{"compound": "tetragonal Mg2SiTe4", "space_group": "I-42m", "method": "revTPSS", "remark": "doubtful", "directionally averaged hole effective mass (harmonic mean) [m_0]": 0.631}
{"compound": "triclinic C12H12Cl4N2Ni", "space_group": "P-1", "system": "with the lattice vectors of C12H12Cl4N2Pd", "method": "DFT-PBEsol", "remark": "doubtful", "directionally averaged hole effective mass (harmonic mean) [m_0]": 4.009}